* Sc$_8$CO$_4$N$_3$ [R$\bar{3}$m]: r²SCAN states at the Fermi level 0.24 per eV per atom
* SrTaNbIr2 [I-4m2]: r²SCAN volume 21 Å³ per atom